rev-vdW-DF2 predicts that RhCl3 adsorbed on Rh(111) precovered with 11.9 H per nm² (1.01 nm² cell) has a shortest bond from adsorbate Rh to surface Rh of 2.56 Å, a shortest bond from adsorbate Cl to surface Rh of 2.44 Å and a longest Rh-Cl bond length within the adsorbate of 2.38 Å.